DFT results

1. Ga1 Sc6 Zn5 (space group Cmmm, orthorhombic): r2SCAN states at the Fermi level per eV per atom of its element (Sc 3d) 1.21, states at the Fermi level per eV per atom of its element (Zn 3d) 0.022, states at the Fermi level per eV per atom of its element (Ga 4s) 0.012, states at the Fermi level per eV per atom of its element (Ga 4p) 0.22
2. CaAuGe (space group Imm2): r2SCAN plasma frequency 3.43 eV, rms Fermi velocity 5.89 ×10⁵ m/s, resistivity times mean free path 27.5 ×10⁻¹⁶ Ω m², lowest plasma frequency 3.17 eV, highest plasma frequency 3.63 eV, resistivity times mean free path along best axis 20.6 ×10⁻¹⁶ Ω m²
3. Y5Sn3 (space group I4/mcm): r2SCAN states at the Fermi level per eV per atom of its element (Y 4d) 0.72, states at the Fermi level per eV per atom of its element (Sn 5s) 0.007, states at the Fermi level per eV per atom of its element (Sn 5p) 0.083
4. In1 Li2 S4 Y1 (space group P2/m, monoclinic): r2SCAN + spin-orbit coupling valence spin splitting 0.00 meV, valence spin splitting coefficient α 0.00 eV Å, conduction spin splitting 0.00 meV, conduction spin splitting coefficient α 0.00 eV Å
5. Co2 Si1 (space group Pbcm, orthorhombic): r2SCAN plasma frequency 1.74 eV, rms Fermi velocity 1.71 ×10⁵ m/s, resistivity times mean free path 29.7 ×10⁻¹⁶ Ω m², lowest plasma frequency 1.45 eV, highest plasma frequency 1.97 eV, resistivity times mean free path along best axis 23.7 ×10⁻¹⁶ Ω m²
6. LiSrP (space group P-6m2): HSE06 computed least direct gap 1.76 eV, computed band gap with spin-orbit coupling 1.42 eV
7. Cu1 Ge2 K4 O7 (space group P-1, triclinic): r2SCAN volume 17.8 Å³/atom
8. Co3 Ir3 Ni2 (space group C2/m, monoclinic): r2SCAN mean Bader basin volume (Co) 9.8 Å³, mean Bader basin volume (Ni) 10.7 Å³, mean Bader basin volume (Ir) 15.9 Å³